First-principles data

At the HSE06 hybrid DFT level, a Zn(Bi) center in rhombohedral Bi₂Te₃ (remark: this method missed its lab check) shows a maximum stable charge state, q_max of 0.00 e and a q_min (lowest stable charge state) of -1 e.
According to DD-RSH-CAM, a K(Mg) center in MgO (remark: a further charge may be stable; this method missed its lab check) has a maximum stable charge state, q_max of 1 e.
According to r2SCAN+rVV10 with HSE06 band edges, interstitial Cl in orthorhombic Sb2Se3 (Pnma) (remark: a lower state may be missing; the guest may have taken a host atom's site; a further charge may be stable) has a maximum stable charge state, q_max of 3 e.
At the HSE06 hybrid DFT level, a Bi(Y) center in YAG (Y₃Al₅O₁₂) (Ia3̄d, #230) (remark: a further charge may be stable) shows a maximum stable charge state, q_max of 2 e and a q_min (lowest stable charge state) of 0.00 e.
According to HSE06 hybrid DFT, a Niᵢ center in MgZnO₂ (Pmc2₁, #26) (atomically ordered alloy) (remark: a lower state may be missing; a further charge may be stable; this method missed its lab check) has a maximum stable charge state, q_max of 2 e and a q_min (lowest stable charge state) of 0.00 e.
At the r2SCAN with HSE06 band edges level, a Zr(C) center in Si₂CN₄ (Aea2, #41) (remark: a further charge may be stable) shows a maximum stable charge state, q_max of 2 e and a q_min (lowest stable charge state) of 0.00 e.
At the r2SCAN+rVV10 with HSE06 band edges level, a Cuᵢ center in MgZnSe₂ (P4̄m2, #115) (atomically ordered alloy) (remark: a lower state may be missing) shows a maximum stable charge state, q_max of 1 e and a q_min (lowest stable charge state) of 0.00 e.
At the DD-RSH-CAM level, Pd on Si's site in ZrSiO4 (I41/amd) (remark: the carriers may be the host's own; a charge may not be stable) shows a maximum stable charge state, q_max of 2 e.
According to HSE06 hybrid DFT, Ce on Zn's site in Zn4SeS3 (P-43m) (an ordered alloy) (remark: a further charge may be stable; not checked against measurements) has a maximum stable charge state, q_max of 1 e and a q_min (lowest stable charge state) of 0.00 e.
At the r2SCAN with HSE06 band edges level, a Cu(Si) center in zircon-type HfSiO₄ (remark: this method missed its lab check) shows a maximum stable charge state, q_max of 1 e and a q_min (lowest stable charge state) of -3 e.
According to HSE06 hybrid DFT, a Li(Ga) center in GaAl₃P₄ (P4̄3m, #215) (atomically ordered alloy) (remark: a charge may not be stable) has a maximum stable charge state, q_max of 4 e.
According to DD-RSH-CAM, a K(Ga) center in GaP (remark: a further charge may be stable) has a maximum stable charge state, q_max of 0.00 e and a q_min (lowest stable charge state) of -2 e.
According to HSE06 hybrid DFT, a Pdᵢ center in InAl₃P₄ (P4̄3m, #215) (atomically ordered alloy) (remark: a lower state may be missing; a further charge may be stable; this method missed its lab check) has a maximum stable charge state, q_max of 1 e and a q_min (lowest stable charge state) of 0.00 e.
At the HSE06 hybrid DFT level, an O(F) center in rhombohedral AlF₃ (remark: a charge may not be stable; the carriers may be the host's own; not checked against measurements) shows a maximum stable charge state, q_max of 2 e.
At the DD-RSH-CAM level, interstitial Cl in ferroelectric LiTaO3 (R3c) (remark: a lower state may be missing; the guest may have taken a host atom's site; a further charge may be stable; this method missed its lab check) shows a maximum stable charge state, q_max of 5 e.
At the HSE06 hybrid DFT level, a Ptᵢ center in corundum-type Ga₂O₃ (remark: a lower state may be missing; the guest may have taken a host atom's site; a further charge may be stable; this method missed its lab check) shows a maximum stable charge state, q_max of 4 e.